Simulation summary

| Formula | System | Theory | Remark | Result |
|---|---|---|---|---|
| Mo_Cu in the outermost atomic layer of Cu(100) | - | RPBE on rescaled rev-vdW-DF2 geometries | the same calculation in rev-vdW-DF2 missed its lab check on pure metals; magnetic, but relaxed without spin | substitution energy (Mo taken from solid Mo, Cu returned to solid Cu) 2.61 eV; segregation energy (from the like site 5.4 Å deep, negative if this site is favored) 0.92 eV |
| Ag_Ta substitutional defect in amorphous Ta4N | averaged over the different sites | DFT (r2SCAN) | not checked against measurements; a learned potential made the glass | substitution energy (against bulk Ag and bulk Ta) 1.85 eV |
| W_Al in Al3Sc(111) (Al/Sc-terminated, site depth 4.9 Å) | - | rev-vdW-DF2 | this method missed its lab check on pure metals | substitution energy (W taken from solid W, Al returned to solid Al) 1.49 eV |
| W(110) with one W atom 4.4 Å below the surface replaced by Al | - | BEEF-vdW on rescaled rev-vdW-DF2 geometries | the same calculation in rev-vdW-DF2 missed its lab check on pure metals | substitution energy (Al taken from solid Al, W returned to solid W) 0.08 eV |
| Ni/Si-terminated NiSi(111) with one Si atom 0.3 Å below the surface replaced by Pt | axis convention b < a < c | RPBE on rescaled rev-vdW-DF2 geometries | the same calculation in rev-vdW-DF2 missed its lab check on pure metals | substitution energy (Pt taken from solid Pt, Si returned to solid Si) 0.40 eV; segregation energy (from the like site 4.9 Å deep, negative if this site is favored) -0.84 eV |
| P in place of one N atom in the top plane of the N-terminated ε-TaN(10-11) surface | - | rev-vdW-DF2 | this method missed its lab check on pure metals | substitution energy (P taken from gaseous PH3 minus 3/2 H2, N returned to gaseous NH3 minus 3/2 H2) -0.09 eV; segregation energy (from the like site 4.8 Å deep, negative if this site is favored) -3.22 eV |
| Ta in place of one Si atom 3.0 Å below the Si-terminated NiSi2(111) surface | - | RPBE on rescaled rev-vdW-DF2 geometries | the same calculation in rev-vdW-DF2 missed its lab check on pure metals | substitution energy (Ta taken from solid Ta, Si returned to solid Si) 0.51 eV; segregation energy (from the like site 4.6 Å deep, negative if this site is favored) -0.23 eV |
| Nb_Ti substitutional defect in amorphous Ti42C17N41 | averaged over the different sites | PBEsol on r2SCAN geometries | not checked against measurements; a learned potential made the glass | substitution energy (against bulk Nb and bulk Ti) 0.88 eV |